Simulation summary

HfWO5 [Pmm2, no. 25]; r²SCAN (remark: doubtful: it includes the strain energy of another functional's geometry); energy of formation -2.82 eV/atom
FeB-type TiSi [Pnma]; GGA-PBE (remark: doubtful: it includes the strain energy of another functional's geometry); energy of formation -0.77 eV/atom; vs observed: formation enthalpy = -39.2 kcal/mol (orthorhombic)